DFT results

crystal  space group  case  observed  functional  remark  result
ZnGaPS  R3m  (11-20) surface  -  r²SCAN+rVV10  -  surface energy 0.9 J/m²
hcp Hf  P63/mmc  (11-21) surface  Hf (P63/mmc): work function = 3.65 eV (polycrystal, preferred literature value)  r2SCAN meta-GGA  -  work function 3.4 eV
orthorhombic La₄O₄Se₂S  Amm2  -  -  HSE06 hybrid DFT  -  computed band gap 2.5 eV
Hf2Pt3Zn  P-3m1  -  -  r2SCAN meta-GGA  -  density 16.29 g/cm³; energy above competing phases 76 meV/atom; cohesive energy 6.20 eV/atom; states at Fermi level 0.45 per eV per atom
hexagonal Zr₅CuIn₃ intermetallic  P6₃/mcm  -  -  DFT (PBEsol)  -  density 7.68 g/cm³; energy above competing phases 48 meV/atom; states at Fermi level 1.07 per eV per atom
tetragonal CdIn₂SnAs₄ (cadmium indium tin arsenide)  I-42m  -  -  HSE06 hybrid DFT  -  computed least direct gap 0.34 eV; computed band gap with spin-orbit coupling 0.24 eV
monoclinic Sn₂Te₅ (tin telluride)  C2/m  -  -  Boltzmann equation in the hybrid HSE06+D3  relaxed again to a c axis 7% shorter than its try's  mean width of the phonons, as a share of their frequency, in HSE06 at 300 K 8.1 %
Hg5Te4S  R3m  -  -  HSE06+D3  -  energy of formation -0.2 eV per atom
monoclinic Rb₂BaO₂ (rubidium barium oxide)  P2₁/c  -  -  PBE0  -  computed band gap 3.4 eV
rhombohedral Nb₇Rh intermetallic  R-3m  -  -  r2SCAN meta-GGA  -  spread of the superconducting gap over the Fermi surface in r2SCAN, with any correction for spin-orbit coupling 36 %; London penetration depth without defects in r2SCAN, with any correction for spin-orbit coupling 41 nm; coherence length without defects in r2SCAN, with any correction for spin-orbit coupling 518 nm; product of λ and the phonons' mean square energy 196 meV²; logarithmic mean energy of the phonons that couple in r2SCAN, with any correction for spin-orbit coupling 18.3 meV
tetragonal In₄As₃Te  I-42m  (114) surface plane  -  r²SCAN+rVV10  -  surface energy 0.5 J/m²
orthorhombic WO(PO₄)  Pna2₁  -  -  r²SCAN+U with the gap of HSE06, with independent particles  -  film's extinction coefficient k at 365 nm 0.04; film's refractive index n at 365 nm 2.07
monoclinic aluminum orthoniobate  Cm  -  -  r2SCAN meta-GGA  -  volume 12 Å³ per atom
orthorhombic Mn₅GeSi₂  Amm2  -  -  r2SCAN meta-GGA  -  bulk modulus 141 GPa
rhombohedral BiSbTe₃  R3m  -  -  HSE06+D3  -  energy of formation -0.2 eV per atom
B4 magnesium monosulfide  -  -  MgS (Fm-3m): cohesive energy = 739 kJ/mol (heats of formation); MgS (cubic, Fm-3m): density = 2.68 g/cm³ (theoretical density)  r²SCAN+rVV10  -  density 2.08 g/cm³; energy above competing phases 49 meV/atom; cohesive energy 4.10 eV/atom